crystal & method & remark & activation energy (E$_{a}$) relative to the adsorbed reactant state [eV] & saddle-point energy with respect to the gaseous reactant [eV] \\
\hline
cleavage of hydrogen from surface-bound AlH(CH$_{3}$)F, with Al(CH$_{3}$)F and H both staying adsorbed, on Al$_{3}$Ta(110) terminated by aluminum & RPBE//rev-vdW-DF2 & the top lies below the separated reactants or products & 0.61 & -0.85 \\